1. tetragonal PuOF (space group No. 129): DFT-r2SCAN (remark: doubtful) electronic density of states near the Fermi level (within about 0.4 eV) 0.719 states/eV per atom, spin polarization P close to the Fermi level 100 %
2. L12 Fe3Pt: PBEsol+SOC electronic density of states near the Fermi level (within about 0.4 eV) 1.242 states/eV per atom, maximum spin magnetic moment on a single atom 2.561 Bohr magnetons, largest orbital moment magnitude on any atom 0.081 Bohr magnetons; vs experiment: ordered moment 2.7 μB (ordered fcc, for Fe)
3. triclinic Pb3Sn2HgTe6 (space group No. 2), Sb atom occupying a Te lattice site (next to 3 Pb and 3 Sn), substitution level 1/18: DFT-PBEsol electronic density of states near the Fermi level (within about 0.4 eV) 0.340 states/eV per atom
4. tetragonal Ba2Nb5O9 (space group No. 123), Na atom occupying a Nb lattice site (5-fold site), substitution level 1/10: r2SCAN+SOC electronic density of states near the Fermi level (within about 0.4 eV) 0.139 states/eV per atom
5. monoclinic In2Sb2Ga2Te9 (space group No. 12): r2SCAN+rVV10 electronic density of states near the Fermi level (within about 0.4 eV) 0.295 states/eV per atom
6. δ-FeAl3Si2 (space group No. 60), Ge atom occupying a Si lattice site, substitution level 1/8: DFT-r2SCAN electronic density of states near the Fermi level (within about 0.4 eV) 0.246 states/eV per atom
7. hexagonal Ta4Cr3 (space group No. 191): DFT-HSE06 electronic density of states near the Fermi level (within about 0.4 eV) 0.549 states/eV per atom
8. rhombohedral Zr3Ta3Ir2 (space group No. 155): MS2 electronic density of states near the Fermi level (within about 0.4 eV) 0.809 states/eV per atom
9. rhombohedral Ag3CuCo2Sn2 (space group No. 166): HISS electronic density of states near the Fermi level (within about 0.4 eV) 0.206 states/eV per atom
10. monoclinic CaRuZn (space group No. 12), Zr atom occupying a Ca lattice site, substitution level 1/12: DFT-PBEsol electronic density of states near the Fermi level (within about 0.4 eV) 0.665 states/eV per atom
11. hexagonal BaZnSn (space group No. 194): HSE03 electronic density of states near the Fermi level (within about 0.4 eV) 0.230 states/eV per atom
12. trigonal In2Te (space group No. 164), neutral In interstitial, 54 atoms per supercell: DFT-r2SCAN (remark: doubtful) electronic density of states near the Fermi level (within about 0.4 eV) 0.292 states/eV per atom